First-principles data

At the GFN1-xTB (tight binding) level, In2Ga3AlN6 (Cm) (+2.4% biaxial strain in the (100) plane) shows an energy relative to the unstrained cell of 6.942 meV/atom and a mean in-plane stress, positive in tension of 3.218 GPa.
According to PBE+U, tetragonal AgVO2 (P41212) has a volume of 15.4 Å³ per atom.
According to optB86b-vdW, monoclinic ordered AlP0.25As0.5Sb0.25 (Cm) (remark: doubtful) has a mean electron mass of 0.35 electron masses.
According to WC, trigonal VMoSSeTe2 (P3m1) (at p = 0.5 GPa) has a density of states within about 0.4 eV of the Fermi level of 0.368 states/eV per atom, a spin polarisation near the Fermi level of -21.60 % and a largest spin moment on one atom of 0.657 μB.
According to PBEsol, rhombohedral InGaZnO4 (R3m) (under uniaxial strain of -3% in the [0001] direction) (remark: doubtful) has a hole mass (harmonic mean over directions) of 1.054 m_e.
At the PBEsol level, BiPd (P63/mmc) (+0.8% uniaxial strain along [1-100]) shows a mean transverse strain of -0.334 %.
According to r2SCAN, orthorhombic Re3B (Cmcm) (-1.5% (001) biaxial strain) (remark: doubtful) has an energy relative to the unstrained cell of 10.33 meV/atom.
At the PET-OMAD-S+D3(BJ) (machine-learned potential) level, hexagonal Hf3Si3N8 (P-6) shows a lowest optical phonon at the zone centre (negative if imaginary) of -123.8 cm⁻¹.
At the PBEsol level, orthorhombic TaNb2C3 (Immm) shows a volume of 11.0 Å³ per atom.
Experiment gives unstrained ZrBr (ZrCl type, R-3m) a = 3.507 Å. At the PBE+D3(BJ) level, ZrBr (R-3m) (+0.8% biaxial strain in the (0001) plane) shows a lattice constant a of 3.515 Å, a lattice constant c of 27.89 Å, a density of 5.714 g/cm³, a mean distance to the nearest neighbour of 2.767 Å, a shortest distance from Zr to its first shell of neighbours of 2.767 Å and a longest distance from Zr to its first shell of neighbours of 3.086 Å.
At the PW91 level, L11 NiCu (at p = 1.5 GPa) shows a calculated band gap of 0.00 eV.
According to AM05, cubic ScN (cell parameters taken from HfN) has a density of states within about 0.2 eV of the Fermi level of 0.027 states/eV per atom.